r2SCAN molecular dynamics run on rearranged form of amorphous Al2O3 with OH, then modified (added HCl: 0.9 per nm²), recoil ejection of Cl from the surface, kick along the outward normal to the Cl atom, which has 1 Cl-Al bond to the surface and lies 0.34 Å below the highest atom, 1.11 nm² cell at 0 K, one trajectory after a recoil of 6.255 eV (remark: a learned potential made the glass) finished: kinetic energy of Cl along the surface normal at t = 8.8 fs = 5.48 eV, kinetic energy of Cl along the surface normal at t = 19.3 fs = 4.33 eV, kinetic energy of Cl along the surface normal at t = 29.8 fs = 3.53 eV, kinetic energy of Cl along the surface normal at t = 41.8 fs = 2.93 eV, kinetic energy of Cl along the surface normal at t = 55.3 fs = 2.51 eV